First-principles data

Compound  System  Functional  Length of the new Si-H bond in the product [Å]
(111) surface of silicon with one H atop every top-layer Si atom  etch step (*Si)SiH2(OH) + HF(g) → *SiH + SiH2F(OH)(g) (HF breaking the last Si-Si back bond), 1.15 nm² cell  r2SCAN+rVV10  1.50